Calculated properties

LDA gives HfMoN2 (space group P-6m2) (-2.25% biaxial strain in the (10-10) plane) a density of states within about 0.2 eV of the Fermi level of 0.377 states/eV per atom. HSE06+D3 predicts that C10H6I2N2O4 (space group P-1) has a density of 2.374 g/cm³, a mean distance to the nearest neighbour of 1.238 Å, a lattice constant a of 5.688 Å, a lattice constant b of 5.875 Å, a lattice constant c of 10.18 Å and a mean distance from the I site to its first shell of neighbours of 2.066 Å.